| formula | case | functional | remark | result |
|---|---|---|---|---|
| amorphous Si3N4 with 4.3 NH2 and 4.3 NH per nm² | Mo(CO)6 adsorbed on a full inhibitor layer of 2,2,6,6-tetramethyl-3,5-heptanedione (enol) (bound by Hthd + NH2* → C11H19O2* + NH3; 1.7 per nm²), 1.16 nm² cell, gas at 10 Pa | transition-state theory on r2SCAN+rVV10 | not checked against measurements; one patch of a glass that a learned potential made; the slab has a lower form; with estimated vibrations | log10 of the equilibrium fractional coverage by the intact molecule at 250 °C, ignoring reactions -9.2 |
| H at an O vacancy site in amorphous Ga Zn oxide with Ga and Zn in the atomic ratio 1:1 | total charge -1, r(H–Ga) = 1.67 Å, r(H–Zn) = 1.70 Å, r(H···O) = 2.62 Å to the nearest O | r2SCAN meta-GGA | a learned potential made the glass; this method's wavenumbers just missed their lab check | highest harmonic wavenumber of H 1603 cm⁻¹; Q$_{B}$(H) -0.46 e |
| AlN in the flat-layer P6_3/mmc-type hexagonal structure (planarity imposed), 16.7% of cation sites occupied by Lu | wz (0001) in-plane lattice, ε$_{∥}$ = -3%, 1 SQS, Al$_{40}$Lu$_{8}$N$_{48}$ | HSE06 on r2SCAN+rVV10 geometries | not checked against measurements | film energy relative to the wurtzite-type film 614.3 meV per formula unit |
| α-quartz silicon dioxide | complex of a C substitutional on Si and a B substitutional on Si, energetically preferred configuration in each charge state | DD-r2SCAN | the supercell may bias an open shell's anisotropy; not checked against measurements | P$_{min}$ (q = 0), lowest principal value of the elastic dipole tensor P$_{ij}$ (P > 0 for expansion) -7.9 eV; P$_{2}$ (q = 0), elastic dipole tensor eigenvalue with P$_{1}$ ≤ P$_{2}$ ≤ P$_{3}$ (positive for expansion) 0.3 eV; largest principal value of the elastic dipole tensor in charge state 0 (positive for lattice expansion) 1.8 eV |
| dissociation of BClI$_{2}$ into BClI and I in the gas phase | - | PBE0-D3(BJ)//ωB97X-D3(BJ) | not checked against measurements | bond dissociation energy at 0 K 3.37 eV |
| amorphous In-Ga oxide (In:Ga = 1:1) | In atom (bonded to 5 O; 3.42 Å from the defect) at an O vacancy (charge +2; the missing O was bonded to 1 In and 2 Ga; nearest metals Ga at 1.9 Å, In at 2.5 Å, Ga at 2.7 Å, In at 3.4 Å and Ga at 3.5 Å) | r2SCAN meta-GGA | such values missed their lab check, which had only other elements; a learned potential made the glass; includes a lasting rearrangement of the glass | QCC C_Q for In-115 338 MHz; asymmetry η$_{Q}$ of the quadrupole coupling tensor 0.36 |
| isolated neutral Ar–Zr atom pair | lowest-lying state found, measured from the free-atom dissociation limit | scalar-relativistic Hartree-Fock | not checked against measurements | potential energy of interaction with the atoms 2 Å apart 4.309 eV; potential energy of interaction with the atoms 2.2 Å apart 2.140 eV; potential energy of interaction with the atoms 2.4 Å apart 1.092 eV; potential energy of interaction with the atoms 2.6 Å apart 0.597 eV; potential energy of interaction with the atoms 2.8 Å apart 0.360 eV; potential energy of interaction with the atoms 3 Å apart 0.240 eV |
| gas-phase dissociative electron attachment e⁻ + SeH(iPr) → Se(iPr) + H⁻ | - | B2GP-PLYP-D3(BJ)//ωB97X-D3(BJ) | not checked against measurements | thermochemical threshold at 0 K 2.62 eV |
| Si$_{0.5}$Ge$_{0.5}$(100)-(2×1) with one H per dimer atom | etch step (*Ge)(*GeH)(*Si)SiH + HF(g) + H2O(g) → (*Ge)(*GeH)(*Si)SiF + H2(g) + H2O(g) (HF replacing H, with H2O as the proton's relay), starting geometry around one Si atom: bonds of 1.49 Å (Si-H), 2.36 Å (Si-Si), 2.40 and 2.45 Å (Si-Ge), in a cell of 1.22 nm² | ωB97M-V//r2SCAN+rVV10 | not checked against measurements; one random arrangement of the alloy | E$_{ads}$ of both molecules together before reaction (negative if bound) -0.73 eV; reaction energy at infinite separation of both reactants and products -0.96 eV; energy of the adsorbed product state with respect to the separated reactants -1.38 eV; total desorption energy of both gaseous products 0.42 eV |
| shorted Al$_{0.67}$Sc$_{0.33}$N thin-film capacitor (wurtzite structure, (0001) orientation) with ZrB$_{2}$(0001) electrodes terminated by boron | 8 cation planes thick, ordered alloy with zigzag chains of the rarer cation, AlB2-type ZrB2 strained to fit the film, abrupt single-domain model, at the interface that the polarization points away from | r2SCAN+rVV10 | not checked against measurements | number of contacts per unit area between film N and electrode B atoms 10.9 per nm²; shortest N(film)–B(electrode) distance 1.56 Å; mean interfacial bond length between film N and electrode B 1.58 Å; number of contacts per unit area between film Sc and electrode B atoms 21.7 per nm²; shortest Sc(film)–B(electrode) distance 2.61 Å; mean interfacial bond length between film Sc and electrode B 2.75 Å |
| gas-phase reaction SbH2(iPr) → SbH2 + iPr | - | PBE0-D3(BJ) | - | Sb-C bond length to the leaving ligand in the reactant 2.183 Å; total Wiberg-Mayer bond order to the leaving ligand 0.93; relaxed force constant of the dissociating bond 184 N/m; q$_{Bader}$(LG), reactant (LG = leaving group) -0.28 e; unrelaxed electronic dissociation energy 250 kJ/mol |
| Ru(CO)$_{2}$(N$_{2}$)⁻(g) → Ru(CO)(N$_{2}$)⁻(g) + CO(g) | - | ωB97M-V//ωB97X-D3(BJ) | not checked against measurements | 0 K dissociation energy 1.75 eV |
| amorphous InGaZnO$_{4}$ with a low mass density of 4.75 g cm⁻³ | O atom (bonded to 1 Ga and 2 Zn; 2.89 Å from the defect) at an O vacancy holding one H (charge -1; as H on metal; the missing O was bonded to 2 In and 1 Ga; nearest metals Ga at 1.7 Å, In at 1.9 Å, Ga at 3.3 Å, Zn at 3.6 Å and In at 3.7 Å) | r2SCAN meta-GGA | not checked against measurements; a learned potential made the glass; it may ionize in a larger cell; metals trap two of the electrons, and in HSE06 such forms are almost never as stable as charge +1; without the cell's charged background, about 0.2 eV higher per unit of positive charge; with the core hole its sign may differ | O 1s BE shift (initial state only) vs. mean O BE of the defect-free film -0.23 eV; O 1s BE shift (initial state only, same atom, defective minus pristine) -0.06 eV |
| Hf$_{0.5}$Zr$_{0.5}$O$_{2}$ with the monoclinic P21/c structure and 6.25% cationic substitution by Ti | coherent with the (111) plane of the polar phase at -1% biaxial strain, in its own most stable orientation, one SQS supercell (Hf$_{15}$Zr$_{15}$Ti$_{2}$O$_{64}$) | r2SCAN meta-GGA | not checked against measurements; the monoclinic phase is strongly distorted | energy relative to the polar orthorhombic Pca2_1 film -4.4 meV per formula unit |
| In$_{2}$O$_{3}$ in the amorphous phase | O atom (of a hydroxyl; neighbours In at 2.18 Å (which has 5 O), In at 2.19 Å (5 O), In at 2.29 Å (7 O); H at 1.001 Å; 1.0 Å from the defect) at interstitial H (charge +1; as a hydroxyl; nearest metals In at 2.5 Å, In at 2.5 Å, In at 2.7 Å, In at 2.8 Å and In at 2.9 Å) | r2SCAN with half a core hole | such values missed their lab check; a learned potential made the glass | O K-edge onset energy relative to that of the same atom in the defect-free cell 2.27 eV; O K-edge XAS centroid shift vs. the same atom in the defect-free structure 1.75 eV |
| NF$_{3}$/hydroxylated bixbyite Y$_{2}$O$_{3}$(111), bridging OH density 3.1 nm⁻² | adsorbed as the whole molecule, 0.52 per square nanometre | RPBE-D3//r2SCAN+rVV10 | not checked against measurements; at best metastable, as a reacted form is lower in r2SCAN+rVV10 | adsorption energy, defined as E(adsorbate/surface) − E(surface) − E(free adsorbate) -0.16 eV |